Computed values

[r2SCAN+rVV10] C₄H₁₂Cl₂PdS₂ (space group P2₁/c): electron band mass = 2.10 m₀
[r2SCAN+rVV10] GdBiTe3 (space group R3m): electron band mass = 0.91 m₀